formula  symmetry  theory  remark  heat of formation [eV/atom]
As5GaY4  #44  optB88-vdW  doubtful: it includes the strain energy of another functional's geometry  -0.87